DFT results

When Bi4SOSe2Cl4 [No. 8] is calculated with DFT (LDA), the computed Eg is 1.35 eV.

We ran hybrid DFT (HSE06) on HfAu3S4 [P-43m] and found that its DOS within ~0.2 eV of EF is 0.720 states/eV per atom.